[DFT (PBEsol)] NbTa (Cmme): E_f = 0.0 eV per atom